When the decomposition of surface-bound CH3CH2CH3 to surface-bound CH3CH2CH2 and hydrogen adatom on W(110) is calculated with harmonic transition-state theory on rev-vdW-DF2 (remark: this method missed its lab check on barriers), the log10 of the forward rate coefficient in s⁻¹ at 200 °C is 6.4, the log10 of the forward rate coefficient in s⁻¹ at 300 °C is 7.4, the log10 of the forward rate coefficient in s⁻¹ at 400 °C is 8.1, the log10 of the reverse rate constant in s⁻¹ at 300 °C, per site at unit coverages is 0.9 and the log10 of the reactive sticking coefficient at 300 °C is -4.7.
We ran PBE0-D3(BJ)/SMD//B3LYP-D4 on the aqueous cleavage of the Si-O bond of Si(OH)3-OZr(OH)3 (a cluster model of a silicate of Zr) by HF with H3O⁺ (3 further explicit waters, etchant at 1 mol/L, its parts already together, associative path) (remark: this method missed its lab check; the metal has fewer neighbors than in many solids, so may react far more easily than its film; the metal may hold too few waters; forms with a further bridge, which can be much lower, were left out) and found that its Gibbs free energy barrier at 25 °C (largest rise from the reactants or any preceding minimum) is 49.4 kJ mol⁻¹ and its log10 k (Eyring, per bond, k in s⁻¹, 25 °C, 1 M preassociated etchant) is 4.1.
When a single Cu adatom on the Mo(110) surface whose outermost layer is one-quarter Al is calculated with transition-state theory on PBEsol with r2SCAN+rVV10's prefactor (remark: not checked against measurements; the added element's arrangement is assumed), the hop frequency per pathway in the easiest direction at 25 °C is 51000 s⁻¹, the hop frequency per pathway in the easiest direction at 100 °C is 1.5e+06 s⁻¹, the hop frequency per pathway in the easiest direction at 250 °C is 7.4e+07 s⁻¹ and the hop frequency per pathway in the easiest direction at 400 °C is 6.4e+08 s⁻¹.
When the aqueous cleavage of the Al-N bond of Al(OH)2(H2O)-NHAl(OH)2(H2O) (a cluster model of AlN) by water (helped by NH3) (3 further explicit waters, etchant at 1 mol/L, hydrolysis) is calculated with r2SCAN-D4/SMD//B3LYP-D4 (remark: this method missed its lab check; the change with temperature is unreliable; the metal has fewer neighbors than in many solids, so may react far more easily than its film; the metal may hold too few waters; ωB97M-V's barriers on metals are below measured ones; forms with a further bridge, which can be much lower, were left out), the log10 of the reaction rate per bond in 1/s from the Eyring equation at 80 °C with 1 M etchant is 5.9.
We ran r2SCAN on Cu_i migration in zinc blende boron nitride (path: the lowest for long-range travel, charge +1) (remark: not checked against measurements) and found that its ΔP_min, lowest principal value of the transition-state elastic dipole tensor less the orientational average of the ground-state one (P > 0 for expansion) is -16.5 eV, its second-largest eigenvalue of the migration dipole tensor P_sad − ⟨P_gs⟩, ground state averaged over its orientations, positive sign for dilation is -8.7 eV and its largest principal value of the saddle-point elastic dipole tensor relative to the orientationally averaged ground-state dipole tensor (positive for lattice expansion) is 16.2 eV.
When substitutional Ti on the Mo site at the (112)[1-10] symmetric tilt grain boundary of C11b MoSi2 (1.22 solute atoms per nm²) is calculated with r2SCAN + Landauer transport (remark: this method missed its lab check on pure metals' clean boundaries; may not be converged; sensitive to the cell, as the crystal has few channels), the additional specific resistance due to the solute is 18.2 fΩ m², the specific resistance is 33.0 fΩ m², the mean electron reflection probability is 81.1 % and the ballistic Landauer conductance per unit area is 0.02457 ×10¹⁵ S/m².
When a C atom (in a molecule with no bond to the surface; bonded to H, O and C) of intact adsorbed benzaldehyde on amorphous SiO2 with 4.1 OH groups/nm² (coverage 0.69 per nm²) is calculated with HSE06 ΔSCF on r2SCAN+rVV10 geometries (remark: its lab check passed, but had no case like this; one small patch, and a learned potential made the glass; the surface is metastable, as it has a lower form; at best metastable, as a reacted form is lower), the C 1s binding energy (referenced to the vacuum level of the adsorbate-free surface, calibrated to one measured line) is 293.44 eV.
We ran r2SCAN+rVV10 on wurtzite GaN with Zn on 25% of the cation sites and Ti on 25% of the cation sites (stress-free, one quasi-random Ga24Zn12Ti12N48 cell) and found that its average Z*_Born(N) for directions perpendicular to c is -2.80 e and its mean transverse (Born) effective charge Z*_T of N for displacement and polarization along c is -2.95 e.
When tungsten substituting for gallium together with added hydrogen near the amorphous SiO2/amorphous InGaZnO4 interface (2.7 Å into the amorphous InGaZnO4 from interface 1) is calculated with HSE06 (remark: one site in one model; this method missed its lab check), the a_iso (183W, atom with the most spin, q = +1) is -124.8 MHz.
When interstitial H in zinc-blende AlAs [F-43m] (in the lowest form on its migration path) is calculated with r2SCAN (remark: not checked against measurements), the trace of the relaxation volume tensor for q = -1, E_F at the VBM is 0.6 Å³ and the relaxation volume ΔV_rel of the -1 charge state, Fermi energy at the conduction band edge is 3.7 Å³.
We ran r2SCAN on Ni_i migration in 2H-aluminum nitride (path: the lowest for long-range travel within one plane, charge +2) (remark: the supercell may bias an open shell's anisotropy; a doubtful electronic state; not checked against measurements) and found that its diffusion barrier at -1.5% volume change under isotropic (hydrostatic) strain is 2.005 eV, its diffusion barrier at +1.5% volume change under isotropic (hydrostatic) strain is 1.792 eV, its migration energy at -2% biaxial strain in the (001) plane is 1.696 eV, its migration energy at +2% biaxial strain in the (001) plane is 1.976 eV, its activation energy for migration in the most favorable orientation, uniaxially stressed along [100] to -1% strain is 1.863 eV and its activation energy for migration in the most favorable orientation, uniaxially stressed along [100] to +1% strain is 1.921 eV.
We ran r2SCAN+rVV10 on a freestanding Hf0.5Zr0.5O2 membrane with (100) faces and 6 cation layers, derived from the monoclinic P21/c polymorph (Hf and Zr in alternate planes, with 2 NH3 taken up on each face per 27 Å² cell) (remark: not checked against measurements; sensitive to the arrangement of H; the k-mesh can miss a band edge) and found that its mean electron affinity χ of the two faces, referenced to the bulk conduction band minimum is 0.19 eV.
We ran PBEsol on Zn-Ti co-doped wurtzite AlN with 8.33% Zn and 8.33% Ti on the cation sites ((0001) film at -2% biaxial strain, one quasi-random Al40Zn4Ti4N48 cell, single domain) (remark: the same calculation in r2SCAN+rVV10 missed its lab check) and found that its piezoelectric modulus d33,f of a laterally clamped film along the surface normal is 3.77 pm/V.
We ran r2SCAN+rVV10 with PBEsol's Born charges and ε∞ on anatase TiO2 with 1 Er for Ti and 1 F for O in 8 formula units (lowest arrangement found, stress-free, space group Cmm2, the ideal anatase cell's axes a ≤ b, single domain at 0 K and fixed strain) (remark: this method missed its lab check; functionals disagree on whether it's polar; the cell is polar, so this may be a frozen ferroelectric's response) and found that its large-signal ε_r (E ∥ b, ±1 MV/cm) is 114, its change in polarization along b on applying 1 MV/cm is 9.97 μC/cm2 and its charged energy density for a b-axis field of 1 MV/cm is 4.04 J/cm³.
We ran rev-vdW-DF2 on an adlayer of MeCp on Hf/N-terminated HfN(100) (1.03 nm² cell) (remark: a forced packing, past saturation; the program warned about an electronic state) and found that its electron work function at a surface coverage of 4.9 nm⁻² is 3.97 eV and its mean Bader charge per adsorbate at 4.9 per nm² is -0.59 e.
We ran rev-vdW-DF2 on the reaction SiO* → O* + Si* on Si-terminated Mo5Si3(110) and found that its transition-state O–Si bond length for the bond being broken is 2.30 Å, its ν_imag of the transition state (magnitude, slab frozen) is 183 1/cm, its net atomic Bader charges summed over the adsorbate in the transition state is -0.71 e and its change in forward activation energy on including zero-point energy is -0.03 eV.
When Si-site Cr in β-silicon nitride [P6_3/m, no. 176] (charge 0, spin 1, about Cs symmetry, nucleus: Si with 4 N at 1.73 to 1.74 Å, 3.12 Å from the atom with the most spin, mean of 2 alike) is calculated with HSE06 (remark: the isotropic part lacks core polarization), the weakest principal silicon-29 hyperfine coupling is -7.56 MHz, the ²⁹Si A-tensor principal component of second-largest magnitude is -7.78 MHz and the ²⁹Si A-tensor eigenvalue of greatest magnitude is -10.7 MHz.
We ran HSE06 on W-site Sc in 2H-tungsten diselenide (remark: a charge may not be stable; not checked against measurements) and found that its lowest value of q among the stable charge states is -3 e.
We ran RPBE on r2SCAN+rVV10 geometries on single Mo atom on free-standing monolayer 1H-WS2 with one S of the top layer substituted by O (remark: the same calculation in r2SCAN+rVV10 missed its lab check; a lower state that displaces an atom of the sheet isn't counted) and found that its E_ads at the most favorable site, referenced to the isolated atom, positive for binding is 1.15 eV and its energy change from an adatom on the pristine sheet to the most stable site is -0.83 eV.
When atomic chlorine adsorbed on the Si(100)-(2×1) surface with one NH2 and one H per dimer, all NH2 groups on the same side of the dimer row (coverage 0.85 per nm²) is calculated with r2SCAN+rVV10 (remark: a self-trapped state could be lower; the gap nearly closes, so it's sensitive to the cell and method; a bond of the surface opens), the minimum Cl-Si distance between adsorbate Cl and surface Si is 2.12 Å and the d_min(H···Cl) for N-H···Cl hydrogen bonds donated by the surface is 2.59 Å.
When Ge-site P in zinc blende Ge0.5Si0.5 [F-43m, no. 216] (in the growth that favours it most, with chemical potentials relative to the elements of -0.36 eV for P and 0 eV for Ge) is calculated with r2SCAN with HSE06 band edges (remark: the defect may not keep this charge in a larger cell; not checked against measurements), the formation energy at the VBM for charge state -1 is 2.68 eV.
When the reaction TiI* → Ti* + I* on Si/Ti-terminated C54-TiSi2(131) (axes a < b < c) is calculated with harmonic transition-state theory on rev-vdW-DF2 (remark: this method missed its lab check on barriers), the log10 of the forward rate coefficient in s⁻¹ at 200 °C is 4.8, the log10 of the forward rate coefficient in s⁻¹ at 300 °C is 6.1, the log10 of the forward rate coefficient in s⁻¹ at 400 °C is 7.0 and the log10 of the reverse rate constant in s⁻¹ at 300 °C, per site at unit coverages is 12.3.
When CsCl-type IrGa [Pm-3m] (r2SCAN structure) is calculated with r2SCAN + spin-orbit coupling + Boltzmann transport with a constant mean free path (remark: not checked against measurements), the transverse orbital magnetoresistance Δρ/ρ at Bλ = 100 T nm (averaged over three axes) is 1.5 %, the transverse orbital magnetoresistance Δρ/ρ at Bλ = 1000 T nm (averaged over three axes) is 40 %, the longitudinal orbital magnetoresistance Δρ/ρ at Bℓ = 100 T nm, averaged over three axes is 0.96 % and the longitudinal orbital magnetoresistance Δρ/ρ at Bℓ = 1000 T nm, averaged over three axes is 9.1 %.
When the reaction H* + H* → H2(g) (recombinative desorption) at the two atoms of one dimer (In-H and P-H) on otherwise clean InP(001) with the (2×4) mixed-dimer reconstruction (2.77 nm² cell) is calculated with rev-vdW-DF2//r2SCAN+rVV10 (remark: not checked against measurements), the net reaction energy to the desorbed, separated products is 0.20 eV, the surface reaction energy excluding product desorption is 0.17 eV and the energy cost of desorbing the gaseous product from the surface is 0.03 eV.
When an O atom (bonded to 3 Ga; 2.84 Å from the defect) at interstitial H (charge +1; as a hydroxyl; nearest metals Ga at 2.4 Å, Ga at 2.5 Å, Ga at 2.5 Å, Ga at 2.7 Å and Ga at 2.8 Å) in amorphous Ga2O3 is calculated with r2SCAN (remark: such values missed their lab check; a learned potential made the glass), the ¹⁷O quadrupolar coupling constant C_Q is 5.95 MHz and the asymmetry parameter of the nuclear quadrupole interaction is 0.22.
When the reaction Si-O + H2O → Si-OH + H-O of one molecule with one Si-O bond in SiOₓ glass (x = 1.75, simulated as Si40O70) (at one 1.62 Å bond picked as typical, with the attacked Si bonded to 4 O, and the leaving O to 2 Si at an angle of 127° to the bond) is calculated with rev-vdW-DF2 on r2SCAN+rVV10 geometries (remark: barely checked against measurements; the glass is a bond-switching model; probably about 0.2 eV too low, to judge by coupled cluster on molecules), the transition-state energy relative to the gas-phase molecule and pristine glass is 1.24 eV and the activation energy E_a from the lowest-energy pre-reaction state at the bond is 1.59 eV.
We ran LAK on r2SCAN geometries on an O atom (bonded to 1 In and 2 Zn; to 2 In and 2 Zn without the defect; 2.89 Å from the defect) at interstitial H (charge -1; as a hydroxyl; nearest metals Ga at 2.5 Å, In at 2.6 Å, Zn at 2.8 Å, In at 3.0 Å and In at 3.1 Å) in low-density non-crystalline InGaZnO4 (mass density 5.24 g/cm³) (remark: such values missed their lab check; a learned potential made the glass; metals trap two of the electrons, and in HSE06 such forms are almost never as stable as charge +1; the sign means little, as η is near 1) and found that its ¹⁷O quadrupolar coupling constant C_Q is 4.67 MHz.
When charge-compensated La-doped tetragonal ZrO2 (P42/nmc) with La on 12.5% of cation sites and vacancies on 3.12% of O sites (clamped to the polar phase's (001) plane at 0% biaxial strain, in its own lowest orientation, one quasi-random Zr28La4O62 cell) is calculated with HSE06 on r2SCAN+rVV10 geometries (remark: not checked against measurements; the tetragonal cell is distorted, and is tetragonal only on average), the calculated band gap (counting any defect levels) is 5.47 eV.
When a surface Ge atom (bonded to 3 Ge, and to O of the adsorbate; 0.6 Å below the adsorbate-free surface's top heavy atom) beside intact adsorbed HCOOH on clean Ge(100)-p(2×2) with buckled dimers (coverage 0.78 per nm²) is calculated with r2SCAN ΔSCF on r2SCAN+rVV10 geometries (remark: a 3p hole stands in for the 3d one), the Ge 3d5/2 binding energy (referenced to the vacuum level of the adsorbate-free surface, calibrated to one measured line) is 34.29 eV, the XPS chemical shift of Ge 3d5/2 from the substrate component is 0.49 eV, the initial-state contribution to the substrate-referenced germanium 3d5/2 binding-energy shift is 0.34 eV and the final-state term of ΔE_B(Ge 3d5/2) relative to the substrate peak is 0.15 eV.
We ran HSE06-D3(BJ)//r2SCAN+rVV10 on the reaction O-H* + MoCl5 → O-MoCl4* + HCl at a full inhibitor layer of bis(dimethylamino)dimethylsilane (bound by SiMe2(NMe2)2 + H* → SiC4H12N* + C2H7N; 3.1 per nm²), less one molecule per cell, on amorphous Ta2O5 with 4.7 OH per nm² (1.27 nm² cell) (remark: not checked against measurements; an unconfirmed saddle; one patch of a glass that a learned potential made; other bonds change too; the adsorbed precursor is ionized, so this holds only at about one per cell; the slab has a lower form) and found that its activation barrier relative to the adsorbed state is 0.26 eV.
When a Ga atom (bonded to 4 O; 3.26 Å from the defect) at an O vacancy (charge 0; the missing O was bonded to 3 Ga; nearest metals Ga at 1.4 Å, Ga at 1.6 Å, Ga at 3.3 Å, Zn at 3.3 Å and Zn at 3.3 Å) in amorphous In-Ga-Zn-O (In:Ga:Zn = 1:3:2) is calculated with r2SCAN (remark: such values missed their lab check; a learned potential made the glass), the NQCC C_Q for Ga-71 is -9.7 MHz and the asymmetry parameter of the nuclear quadrupole interaction is 0.81.
We ran r2SCAN on the P21/c monoclinic phase of ZrO2 with Mg dopants at 3.12% of cation sites and charge-neutralizing O vacancies at 1.56% of sites (clamped to the polar phase's (001) plane at 0% biaxial strain, in its own lowest orientation, one quasi-random Zr31MgO63 cell) (remark: not checked against measurements) and found that its total energy relative to the ferroelectric orthorhombic (Pca2_1) film is -41.3 meV per formula unit.